amorphous indium zinc oxide with an atomic In:Zn ratio of 2:1, In atom (with a share of the trapped electrons; neighbours O at 2.14, 2.26, 2.27 and 2.40 Å; nearest metal In at 2.94 Å; 3.17 Å from the defect) at interstitial H (charge -1; as a hydroxyl; nearest metals In at 2.6 Å, Zn at 2.7 Å, In at 2.7 Å, In at 2.7 Å and Zn at 2.8 Å); HSE06 ΔSCF on r2SCAN geometries (remark: not checked against measurements; a learned potential made the glass; it may ionize in a larger cell; metals trap two of the electrons, and in HSE06 such forms are almost never as stable as charge +1; without the cell's charged background, about 0.2 eV higher per unit of positive charge); In 3d core-level binding energy shift relative to the In average in the defect-free film: -0.54 eV
amorphous gallium zinc oxide with an atomic Ga:Zn ratio of 5:1, Ga atom (neighbours O at 1.84, 1.84 and 1.85 Å; H at 1.57 Å; nearest metal Ga at 3.08 Å; 1.57 Å from the defect) at interstitial H (charge -1; as H on metal; nearest metals Ga at 1.6 Å, Ga at 2.1 Å, Ga at 3.0 Å, Ga at 3.1 Å and Zn at 3.3 Å); HSE06 ΔSCF on r2SCAN geometries (remark: not checked against measurements; a learned potential made the glass; usually not the lowest form at this charge; includes a lasting rearrangement of the glass; without the cell's charged background, about 0.2 eV higher per unit of positive charge); Ga 2p core-level binding energy shift relative to the Ga average in the defect-free film: 0.17 eV
GaAl7N8 (Cm), Ni on Al's site, an ordered alloy, on the 2a site with 4 N neighbours at a mean 1.90 Å; r2SCAN with HSE06 band edges (remark: less sure for a partly filled d or f shell; a charge may not be stable; the host's gap may be too narrow; this method missed its lab check); double donor level (+2/+1) above Ev: 0.07 eV; double donor level (+2/+1) below Ec: 5.15 eV
Si3Ge (P-4m2) doped with tellurium to 7.5×10²⁰ cm⁻³ (6.25% of the germanium sites), ordered alloy, periodic array of neutral dopants, at the undoped r2SCAN lattice, no spin-orbit coupling; r2SCAN meta-GGA (remark: the same calculation in HSE06 missed its lab check); calculated doping-induced band gap change between the host-like band edges: -0.225 eV
alpha-quartz silica, interstitial Ag atom (Ag(i)), charge +2, spin 1/2, about C2 symmetry, nucleus: Si with 4 O at 1.59 to 1.66 Å, 3.36 Å from the atom with the most spin, mean of 2 alike; r2SCAN on HSE06 geometries (remark: the isotropic part lacks core polarization); isotropic ²⁹Si hyperfine parameter A_iso: 2.95 MHz; ²⁹Si anisotropic hyperfine parameter b (with A∥ = a + 2b): -0.25 MHz
hydrogen-terminated silicon (111) surface with a single hydrogen atom on every outermost silicon atom, ordered monolayer of the alkyne C20H38 (Si-H* + R-C≡CH → Si-CH=CHR*, R = octadecyl), 3.13 molecules per nm², 2 per cell; r2SCAN+rVV10 on rev-vdW-DF2 geometries (remark: this kind of calculation missed its lab check; such changes were mostly too negative); work function change upon coating (vacuum level shift, no band bending): -0.88 eV
amorphous HfO2 surface with an OH density of 6.7 nm⁻², reaction O-H* + MoO2Cl2 → O-MoO2Cl* + HCl (first ligand exchange), 1.19 nm² cell; r2SCAN+rVV10 (remark: not checked against measurements; one patch of a glass that a learned potential made); precursor-state adsorption energy before reaction (negative = bound): -1.92 eV; reaction energy at the most stable site found, from separated reactants to separated products: -1.22 eV
amorphous Al2O3 on an amorphous InGa3Zn2O8 substrate, O atom (bonded to 2 Ga at 1.88 to 2.13 Å, 1 Al at 1.94 Å and 1 In at 2.42 Å; 2.8 Å from the defect's centre; 0.2 Å into the amorphous InGa3Zn2O8 from the interface) at an O vacancy with added Cl (charge +1; 0.8 Å into the amorphous InGa3Zn2O8 from the interface) in a stack; r2SCAN ΔSCF on HSE06 geometries (remark: atoms' shifts narrowly missed their lab check; one small model of the interface); O 1s XPS peak shift toward higher binding energy from the average position inside the amorphous InGa3Zn2O8 before the defect is introduced: 0.88 eV
Mo(110), with half a layer of O in threefold hollows (2×1), O atom (bonded to H and C; donating an H bond to O) of intact adsorbed acetylacetone (enol), coverage 0.89 per nm²; RPBE ΔSCF on r2SCAN+rVV10 geometries (remark: its lab check passed, but had no case like this; at best metastable, as a reacted form is lower); O 1s BE (vs. EF, one-point calibration to experiment): 532.73 eV
amorphous Al2O3 with 7.2 OH per nm², band of the Al-O stretch of OH bonded to Al (mixed with the bend of OH bonded to Al; the 3rd highest in wavenumber of 3 such; one mode per cell), 1.1 nm² cell; rev-vdW-DF2 (remark: not checked against measurements; one small patch, and a learned potential made the glass; less sure, as it couples to atoms that were held); infrared intensity per cell for polarization perpendicular to the surface: 61 km/mol
extra Al atom in fluorosilicate glass (SiOF) with 7% F, charge +3, Fermi level at mid-gap, mean over cells' lowest sites; HSE06 on r2SCAN geometries (remark: not checked against measurements; the glass is a bond-switching model); E_sol (ref. free Al atom): 0.20 eV
Mg-doped m-Hf0.5Zr0.5O2 (P21/c), 3.12 cat% Mg, with 1.56% compensating O vacancies, clamped to the polar phase's (111) plane at +2% biaxial strain, in its own lowest orientation, one quasi-random Zr16Hf15MgO63 cell; r2SCAN+rVV10; effective coordination number of O: 3.4; average bond length of O: 2.127 Å
free-standing Hf0.5Zr0.5O2 slab (parent phase: polar orthorhombic Pca21, orientation: (111), cation layers: 3), polar axis c, Hf and Zr in alternate planes, with 4 × (O replaced by 2 F) on each face per 45 Å² cell; PBEsol on r2SCAN+rVV10 geometries (remark: not checked against measurements); ΔE_bulk of the parent phase relative to the m-phase (P21/c): 55.2 meV per cation
F dopant at the O site of amorphous In-Ga-O with cation ratio In:Ga = 1:2, at an O site originally bonded to Ga at 1.84 Å, In at 2.11 Å, In at 2.19 Å, Fermi level at the conduction band minimum, against ½F2 and ½O2; HSE06 (relaxed in HSE06) (remark: a learned potential made the glass; not checked against measurements; one site in one model); ΔEf (charge +1): -0.30 eV; ΔEf (charge -1): 0.13 eV
amorphous InGaZnO4 (cooled at 3 K/ps), O atom (bonded to 2 In, 1 Ga and 1 Zn; 2.78 Å from the defect) at an O vacancy holding one H (charge +1; as H on metal; the missing O was bonded to 3 In and 1 Zn; nearest metals In at 2.1 Å, In at 2.1 Å, In at 2.5 Å, Zn at 2.7 Å and Ga at 3.1 Å); HSE06 on r2SCAN geometries (remark: such values missed their lab check; a learned potential made the glass); ¹⁷O quadrupole coupling constant (C_Q): -1.81 MHz
Ru (P63/mmc), dissolved Al; r2SCAN meta-GGA (remark: this method missed its lab check on differences between solutes); activation energy for vacancy-mediated diffusion at equilibrium, referenced to the most stable site: 4.71 eV
CO2 on the pristine bixbyite In2O3 (111) surface, coverage 0.56 per nm², intact; ωB97M-V//r2SCAN+rVV10; adsorption energy, negative when adsorption is favourable: -0.90 eV
an interstitial O2 molecule in amorphous Ga-Zn oxide (Ga:Zn = 1:5), charge 0, as a triplet O2 molecule, with O bonded to Zn at 2.49 Å, and O bonded to no metal; r2SCAN meta-GGA (remark: a learned potential made the glass); O–O bond distance: 1.211 Å; highest harmonic LVM wavenumber of the defect in a rigid host: 1545 cm-1; mean QTAIM charge of those O atoms: -0.06 e
clean Ge(100)-p(2×2) with buckled dimers, surface Ge atom (bonded to H and 3 Ge; 0.7 Å below the adsorbate-free surface's top heavy atom) beside reacted B2H6 (rearranged), coverage 0.78 per nm²; r2SCAN+rVV10 (remark: other products may be lower); Ge-H bond distance: 1.75 Å; smallest bonded Ge–Ge distance: 2.45 Å; maximum Ge–Ge bond length: 2.48 Å
gaseous ZnMe2(thf), thf: tetrahydrofuran; PBE0-D3(BJ); interatomic distance between the central zinc atom and the carbon atom of the ligand: 1.942 Å; interatomic distance between the central zinc atom and the oxygen atom of the ligand: 2.422 Å; IAO atomic charge at the Zn centre: 1.21 e; atoms-in-molecules (AIM) charge of the central Zn atom: 0.87 e
amorphous 3:2:1 indium-gallium-zinc oxide, In atom (bonded to 5 O and 1 H; to 6 O without the defect; 2.29 Å from the defect) at an O vacancy holding one H (charge -1; as H on metal; the missing O was bonded to 3 In and 1 Ga; nearest metals Ga at 2.0 Å, In at 2.3 Å, In at 2.3 Å, In at 2.8 Å and Zn at 3.5 Å); r2SCAN meta-GGA (remark: not checked against measurements; a learned potential made the glass; it may ionize in a larger cell; metals trap two of the electrons, and in HSE06 such forms are almost never as stable as charge +1; includes a lasting rearrangement of the glass; without the cell's charged background, about 0.2 eV higher per unit of positive charge; with the core hole its sign may differ); initial-state In 1s core-level shift (CLS) from the mean In binding energy in the defect-free film: -0.04 eV; initial-state contribution to the In 1s binding energy shift, referenced to the same atom with no defect present: 0.57 eV
reaction CoCl* → Co* + Cl* on Si-terminated CoSi2(111) precovered with 2.7 Co per nm², 1.12 nm² cell; r2SCAN+rVV10//rev-vdW-DF2 (remark: this method puts whole depositions too far uphill; may include the slab's own magnetism; the program warned about an electronic state); reaction energy with each species adsorbed separately: 0.20 eV
elementary step cyclo[CH2CH2CH2CH2CH]_ads → cyclo[CH2CH2CH2CHCH]_ads + H_ads at the Si-terminated Mo3Si(110) surface; rev-vdW-DF2; C-H bond length in the transition state (breaking bond): 1.66 Å; transition-state imaginary-mode wavenumber with immobile slab atoms, sign dropped: 726 cm-1; q_ads(TS), net Bader charge: -0.97 e; ZPE correction to the forward barrier: -0.16 eV
tetragonal (P42/nmc) Hf0.5Zr0.5O2 with Y on 12.5% of the cation sites and compensating vacancies on 3.12% of the O sites, clamped to the polar phase's (001) plane at +2% biaxial strain, in its own lowest orientation, one quasi-random Hf14Zr14Y4O62 cell; r2SCAN+rVV10 (remark: the tetragonal cell is distorted, and is tetragonal only on average); effective coordination number of O: 3.2; average bond length of O: 2.155 Å